Calculated properties

| formula | space group | method | abs(mean αL − 17 × 10⁻⁶/K) at 300 K (HSE06) [10⁻⁶/K] |
|---|---|---|---|
| La3ScO6 | R-3, rhombohedral | derived from first-order quasi-harmonic phonons in HSE06 (with r²SCAN's k-mesh correction) | 9.15 |
| YbBr2 | Pnnm, orthorhombic | derived from first-order quasi-harmonic phonons in HSE06 (with r²SCAN's k-mesh correction) | 6.30 |